Simulation summary

Within PBE+D3(BJ), I4 Sn1 (#13) is found to have an average first-shell bond length around the I site of 2.919 Å.